Ca₅O₁₄V₃ [P6₃/m] was studied in r²SCAN, where its net magnetic moment equals 0.0 μB/atom.